DFT results

trigonal PtSe4Ta in P-3m1, P-3m1 order with 50% unlike pairs by PET-OMat-S (machine-learned potential) (remark: doubtful: it includes the strain energy of another functional's geometry) → total energy with respect to the P-3m1 configuration with 0% unlike-atom pairs 62.23 meV/atom